With BEEF-vdW, we obtain for the (101) surface of Y3CuZn2 in P4/mmm (13.2 Å film) a density of states within about 0.2 eV of the Fermi level of 0.987 states/eV per atom.
Calculations on the (100) surface of BaRhGe3 in I4mm (4.5 Å film) with DFT-LDA yield a density of states within about 0.2 eV of the Fermi level of 0.719 states/eV per atom.
With vdW-DF, we obtain for Rh5Pd(110) surface in P4/mmm, No. 123 (5.7 Å film) (remark: doubtful) a density of states within about 0.2 eV of the Fermi level of 1.704 states/eV per atom.
Calculations on the (110) surface of VPd in P4/mmm (3.8 Å film) with HSE06 hybrid DFT yield a density of states within about 0.2 eV of the Fermi level of 0.859 states/eV per atom.
Calculations on Li2CdTl(110) surface in F-43m, No. 216 (7.1 Å film) with DFT-LDA yield a density of states within about 0.2 eV of the Fermi level of 0.388 states/eV per atom.
With DFT (PBEsol), we obtain for a thin (110)-oriented layer of Hf5In3 (about 11 Å thick ({100} on the underlying cubic axes), with Mg for the outermost In) a density of states within about 0.2 eV of the Fermi level of 1.257 states/eV per atom.
With DFT (PBEsol), we obtain for InGaBSb3(100) surface in Imm2, No. 44 (8.3 Å film) a density of states within about 0.2 eV of the Fermi level of 0.202 states/eV per atom.
With DFT (PBEsol), we obtain for IrAl3(0001) surface in P63/mmc, No. 194 (11.6 Å film) a density of states within about 0.2 eV of the Fermi level of 0.515 states/eV per atom.
Calculations on FeN2 in Pnnm, No. 58 with r2SCAN+rVV10 yield a density of states within about 0.2 eV of the Fermi level of 0.531 states/eV per atom.
With HSE06 hybrid DFT, we obtain for Pt3Ge2Si2(001) surface in C2/m, No. 12 (10.0 Å film) a density of states within about 0.2 eV of the Fermi level of 0.297 states/eV per atom.
With HSE06 hybrid DFT, we obtain for the (11-20) surface of SrNiAl2 in R-3m (10.4 Å film) (remark: doubtful) a density of states within about 0.2 eV of the Fermi level of 0.489 states/eV per atom.
Calculations on a (010) film of YPtAg (about 14 Å thick (on the ordered crystal's own axes), with Lu for the outermost Y) with HSE06 hybrid DFT yield a density of states within about 0.2 eV of the Fermi level of 0.339 states/eV per atom.
With DFT-LDA, we obtain for a 2D sheet of HfCrS2Te2 in P2/m, No. 10 (2 layers) a density of states within about 0.2 eV of the Fermi level of 0.415 states/eV per atom, a spin polarisation near the Fermi level of 52.04 % and a largest spin moment on one atom of 2.374 μB.
Calculations on a thin (10-10)-oriented layer of AuGa (about 10 Å thick, with In for the outermost Ga) with DFT (PBEsol) yield a density of states within about 0.2 eV of the Fermi level of 0.407 states/eV per atom.
Calculations on Te(001) surface in Pm-3m, No. 221 (9.7 Å film) with DFT-LDA (remark: doubtful) yield a density of states within about 0.2 eV of the Fermi level of 0.720 states/eV per atom.
With DFT (PBEsol), we obtain for Hf2WSi2(100) surface in P4/mbm, No. 127 (9.9 Å film) a density of states within about 0.2 eV of the Fermi level of 0.700 states/eV per atom.